{"compound": "tetragonal Al₄NiPt₃", "space_group": "P4/mmm, tetragonal", "system": "neutral platinum monovacancy (8-fold site), 32-atom cell", "method": "DFT-PBEsol", "N(E) within ~0.4 eV of EF [states/eV per atom]": 0.379}
{"compound": "trigonal Al₅BN₃As₃", "space_group": "P3m1, trigonal", "system": "substitutional carbon on the nitrogen site (site 1 of 3), 1 in 12", "method": "DFT-HSE06", "N(E) within ~0.4 eV of EF [states/eV per atom]": 0.056}
{"compound": "Ba2CaTaO6", "space_group": "C2/m", "method": "TPSS", "N(E) within ~0.4 eV of EF [states/eV per atom]": 0.863}
{"compound": "tetragonal NiIr₆Ru", "space_group": "P4/mmm, tetragonal", "system": "neutral iridium monovacancy (next to 8 Ir and 4 Ni), 32-atom cell", "method": "WC", "N(E) within ~0.4 eV of EF [states/eV per atom]": 1.136}